Compound; Symmetry; Case; Method; Remark; Result
CsNa2CuO2; I4/mmm; neutral Cu vacancy, 30-atom cell; r2SCAN+D4; -; "net spin moment of the cell 1 μB; largest spin moment on one atom 0.143 μB"
Ga2ZnGeO6; No. 164; neutral O vacancy (V_O) (next to 3 Ga), vs. pure elements, 40 atoms/cell; r2SCAN+D3(BJ); -; formation energy 4.5 eV
AlGa2Zr(100) surface; No. 119; film thickness 5.8 Å; HSE06 hybrid DFT; -; work function 4.0 eV
Zn4Cu2Mg; No. 139; neutral Zn vacancy (V_Zn), vs. pure elements, 28 atoms/cell; HSE06 hybrid DFT; doubtful: it includes the strain energy of another functional's geometry; formation energy 0.2 eV
Mg12In3Ga; P4/mmm; Al substituting for Mg (site 4 of 5), 1 in 48; GGA-PBEsol; -; density of states within about 0.4 eV of the Fermi level 0.382 states/eV per atom
Ba5Mg4Ga; -; (110) film, about 9 Å thick ({110} on the underlying cubic axes), with Ge for the outermost Ga; HSE06 hybrid DFT; -; computed band gap 0.0 eV
AuLaGe; No. 187; -; HSE06 hybrid DFT; -; computed band gap 0.0 eV
Al3NiPt; No. 156; neutral Al vacancy (V_Al) (site 6 of 9), supercell of 45 atoms; SCAN+rVV10; -; density of states within about 0.4 eV of the Fermi level 0.274 states/eV per atom
USeO5; No. 11; ultrathin sheet, 2 layers thick; HSE06+D3(BJ); -; computed band gap 4.1 eV
ordered GaP0.5As0.5; -; (0001) thin film, ca. 13 Å thick; N12-SX; -; computed band gap 0.0 eV
Zr5Ru4Ni; P4/mmm; (110) surface, 4.5 Å film; HSE06 hybrid DFT; -; work function 3.9 eV
AlN (aluminum nitride); No. 225; Se atom occupying an Al lattice site (Se_Al), substitution level 1/27; GGA-PBEsol; doubtful; "net spin moment of the cell 0.185 μB; largest spin moment on one atom 0.051 μB"